Task: estimate the r2SCAN+rVV10 result for a C atom (bonded to H, 2 C and Hf; one of 5 alike) of intact adsorbed HfCp(NMe2)3 on bare monoclinic HfO2(-111) (coverage 0.76 per nm²).
Answer: bond length C-H 1.08 Å, shortest bond length C-C 1.41 Å, longest bond length C-C 1.42 Å, bond length C-Hf 2.52 Å and height above the adsorbate-free surface's top heavy atom 4.0 Å

Q: What does r2SCAN+rVV10 give for the reaction Hf(NEtMe)4 → Hf(NEtMe)3* + NEtMe* (Hf(NEtMe)4 = tetrakis(ethylmethylamido)hafnium) at a full inhibitor layer of butanal (bound by butanal → C4H7O* + ½ H2; 4.0 per nm²), less one molecule per cell, on clean (110) facet of W (1.48 nm² of surface per supercell) (remark: not checked against measurements; from a constrained structure, not a true saddle)?
A: The transition-state energy (relative to the separated reactants) is 2.30 eV, the activation barrier (from the adsorbed state) is 3.42 eV and the shift of the transition-state energy by the inhibitor (inhibited less uninhibited surface, each at its best site) is 5.57 eV.

Q: What does DD-PBE0 give for a substitutional nitrogen impurity (N_O) in an amorphous oxide of In and Ga in the atomic ratio 1:5 (site: O, original first shell: 3 Ga at 1.91/2.06/2.07 Å + 1 In at 2.33 Å) (remark: a learned potential made the glass; not checked against measurements, and a related check on crystals missed; a single hole may be bound too weakly; one site in one model)?
A: The transition level below conduction band (+1/0) is 1.89 eV, the transition level below conduction band (0/-1) is 2.39 eV, the transition level above valence band (+1/0) is 2.49 eV and the transition level above valence band (0/-1) is 1.99 eV.

Task: estimate the LAK on r2SCAN geometries result for an O atom (bonded to 3 In; 2.63 Å from the defect) at an O vacancy holding two H (charge +2; as one H on metal and a hydroxyl; the missing O was bonded to 2 In and 1 Ga; nearest metals Ga at 1.9 Å, In at 2.0 Å, In at 2.3 Å, Ga at 3.3 Å and Zn at 3.6 Å) in a-InGaZnO$_{4}$ (cooling rate 3 K/ps) (remark: such values missed their lab check; a learned potential made the glass).
Answer: quadrupole coupling C_Q of ¹⁷O 4.08 MHz

Q: What does r2SCAN meta-GGA give for the bcc Mo(110) / 4 atomic planes of rock-salt TiN(001) / bcc Mo(110) junction (listed from the bottom up, matched at 7:5:7 surface cells, strained by up to 2.6%, each crystal's close-packed rows turned from the last one's by 9° then 9°) (remark: an idealized interface)?
A: The interlayer spacing (between the TiN and the upper Mo) is 2.13 Å, the shortest N-Mo distance (between the TiN and the upper Mo) is 2.12 Å and the shortest Ti-Mo distance (between the TiN and the upper Mo) is 2.55 Å.

Task: estimate the RPBE + defect scattering theory result for a Co atom occupying a Rh lattice site (Co$_\text{Rh}$) in cubic RhAl [Pm-3m, #221] (remark: not checked against measurements; it's magnetic in only some functionals).
Answer: residual resistivity in the dilute limit 0.918 μΩ cm per at.%

Task: estimate the optB88-vdW//r2SCAN+rVV10 result for an inhibitor layer of butylphosphonic acid (bound by BuPO3H2 + OH* → PC4H10O3* + H2O) on OH-terminated amorphous SiO$_{2}$ (4.1 OH nm⁻²) (1.45 nm² of surface per supercell) (remark: r2SCAN+rVV10 missed its lab check on layers' densities and losses; one patch of a glass that a learned potential made; the reference surface relaxed to a lower form; the slab has a lower form).
Answer: reaction energy per added molecule (from 0 to 0.7 per nm²) -1.00 eV, reaction energy per added molecule (from 0.7 to 1.4 per nm²) -0.84 eV, reaction energy per added molecule (from 1.4 to 2.1 per nm²) -0.59 eV, reaction energy per added molecule (from 2.1 to 2.8 per nm²) -1.08 eV, reaction energy per added molecule (from 2.8 to 3.4 per nm²) -0.83 eV and reaction energy per added molecule (from 3.4 to 4.1 per nm²) 0.14 eV

Q: What does PBEsol ΔSCF on r2SCAN+rVV10 geometries give for a surface Rh atom (bonded to 9 Rh, and to O and C of the adsorbate; level with the adsorbate-free surface's top heavy atom) beside the adsorbed product of the step CoCp(CO)2 → Co(C5H5)(CO)* + CO* on uncovered (111) face of rhodium (adsorbed at a surface density of 1.01 × 10¹⁴ per cm²) (remark: its lab check passed, but had no case like this; the product may have lower forms)?
A: The core-level Rh 3d5/2 binding energy (from the Fermi level, calibrated to one measured line) is 307.03 eV and the core-level Rh 3d5/2 binding-energy shift (relative to the substrate's own line) is -0.19 eV.

Task: estimate the harmonic transition-state theory on rev-vdW-DF2 result for the dissociation of SiH$_{4}$* into SiH$_{3}$* and H* on the Si-terminated C54 TiSi$_{2}$(111) surface precovered with 17.6 Ti atoms/nm² (slab area 1.36 × 10⁻¹⁴ cm² per cell) (remark: this method missed its lab check on clean surfaces' barriers; the program warned about an electronic state; the saddle is mainly another motion than the bond's breaking).
Answer: log10 of the reaction probability per collision from the gas (300 °C) 0.0

Task: estimate the r2SCAN+rVV10 result for a C atom (in C2H5S; bonded to 3 H and C) of reacted EtSH (split into C2H5S (on In) and H (on O)) on bixbyite-phase In$_{2}$O$_{3}$(111) after hydroxylation, with 3.4 OH/nm² in bridging positions (adsorbed at a surface density of 0.56 × 10¹⁴ per cm²) (remark: other products may be lower).
Answer: bond length C-H 1.09 Å, bond length C-C 1.52 Å and height above the adsorbate-free surface's top heavy atom 2.6 Å

Task: estimate the ωB97M-V/SMD//B3LYP-D4 with 12 explicit outer waters result for [Cu(H$_{2}$O)$_{6}$]²⁺ + H$_{2}$NSO$_{3}$⁻ = [Cu(H$_{2}$NSO$_{3}$)(H$_{2}$O)$_{5}$]⁺ + H$_{2}$O (aqueous) (ligand, in any protonation state: sulfamate) (remark: this method missed its lab check; the method's mean absolute error on like measurements is 1.8 log units).
Answer: log10 of the binding constant at 25 °C 1.6 and standard Gibbs energy of reaction at 25 °C -9.4 kJ/mol

Q: What does CCSD(T)//ωB97X-D3(BJ) give for the gas-phase dissociative ionization e⁻ + TeCl(NH2) → TeCl⁺ + NH2 + 2 e⁻ (remark: not checked against measurements)?
A: The thermochemical threshold energy at 0 K is 11.20 eV.

Task: estimate the PBE0-D3(BJ)//ωB97X-D3(BJ) result for the gas-phase dissociative electron attachment e⁻ + (SiMeCl2)2 → CH3SiCl2SiCl2 + CH3⁻ (parent molecule: 1,1,2,2-tetrachloro-1,2-dimethyldisilane) (remark: not checked against measurements).
Answer: thermochemical threshold energy at 0 K 3.77 eV

Task: estimate the RPBE result for Si substituting for Co at the Σ5 (310)[001] symmetric tilt grain boundary in fluorite CoSi2 (one antisite atom per 0.89 nm²) (remark: not checked against measurements; the host has moments that may be an artifact; the fracture surfaces are metastable).
Answer: Rice-Wang change in the work of separation per antisite atom (negative if embrittling) (antisite atom at its most stable site on either fracture surface) -0.93 eV

Task: estimate the optB88-vdW//rev-vdW-DF2 result for CH$_{2}$N(ads) → HCN(ads) + H(ads) on the Mo(111) surface (remark: the same calculation in rev-vdW-DF2 missed its lab check).
Answer: activation barrier from the adsorbed reactant 0.58 eV

Q: What does CCSD(T)//ωB97X-D3(BJ) give for the reaction ZrOI(g) + e⁻ → ZrO(g) + I⁻(g) (remark: not checked against measurements; some of this molecule's thresholds have a large triples correction; a ground state's spin is unsure)?
A: The thermochemical threshold energy at 0 K is 0.33 eV.